DFT results

Task: estimate the r2SCAN+rVV10 result for CsPbNpTe3 (P21/m).
Answer: magnitude of ms(Np) with SOC 3.69 μB and net spin magnetic moment including spin–orbit interaction 3.87 μB per formula unit

Task: estimate the r²SCAN result for Ra2Mg(BO3)2 (R-3m, #166).
Answer: Pugh's ratio B/G 2.98, longitudinal sound velocity 4.36 km/s, vt 2.10 km/s, mean sound velocity vm 2.36 km/s, Debye temperature 297 K and minimum lattice contribution to the thermal conductivity 0.85 W m⁻¹ K⁻¹

Task: estimate the r2SCAN shifted to the HSE06 gap result for CuZnAs2O7 (P21/c).
Answer: refractive index extrapolated to infinite wavelength 1.79, high-frequency dielectric constant 3.21, refractive index at 589 nm 1.82, long-wavelength refractive-index anisotropy 0.111, refractive-index anisotropy at 589 nm 0.123 and Abbe number (νd) 40

Q: What does r²SCAN give for Ti5CuGa3 (P63/mcm)?
A: The Ti 3d electron count per atom (filled states) is 2.9, the Ti 3d-band center vs. EF (occupied states) is -1.34 eV, the Cu 3d electron count per atom (filled states) is 9.7, the Cu 3d-band center vs. EF (occupied states) is -2.99 eV, the Ga 4s electron count per atom (filled states) is 1.2 and the Ga 4s-band center vs. EF (occupied states) is -6.63 eV.

Task: estimate the r²SCAN result for CaPtCuSi2 (I-4m2, #119).
Answer: stiffness coefficient c11 194 GPa, stiffness coefficient c12 57.4 GPa, stiffness coefficient c13 91.0 GPa, stiffness coefficient c33 204 GPa, stiffness coefficient c44 64.0 GPa and stiffness coefficient c66 33.7 GPa

Task: estimate the r²SCAN result for LaMgIrZn2 (Imm2, #44).
Answer: density of states at the Fermi energy including spin-orbit interaction 0.48 per eV per atom and SOC-corrected cohesive energy 3.42 eV per atom

Q: What does r2SCAN+rVV10 give for C24H28F10N2O6 (P-1, #2)?
A: The CBM effective mass is 2.00 m_e.

Task: estimate the r²SCAN result for Pd9ZnIn2 (P4/mmm, #123).
Answer: B0 164 GPa

Q: What does r²SCAN give for RbCa2Nb3O10 (P4/mmm)?
A: The formation enthalpy is -3.01 eV per atom.

Q: What does r2SCAN+rVV10 give for C24H42Br2N2S2Si2 (P-1)?
A: The EFG Vzz (S) is 16.5 ×10²¹ V/m², the asymmetry parameter of the electric field gradient at S is 0.34, the magnitude of the S quadrupole coupling constant is 27.6 MHz, the highest NQR transition frequency for S is 14.1 MHz, the EFG Vzz (Br) is 76.5 ×10²¹ V/m² and the asymmetry parameter of the electric field gradient at Br is 0.11.

Q: What does r²SCAN give for HfCu2 (I4/mmm, #139)?
A: The mean net atomic charge of Hf from Bader analysis is 1.38 e and the mean net atomic charge of Cu from Bader analysis is -0.69 e.

Task: estimate the r2SCAN+rVV10 result for RbTl2I3 (I4/mmm, #139).
Answer: closest Tl–I contact distance 3.45 angstrom and closest Rb–I contact distance 3.53 angstrom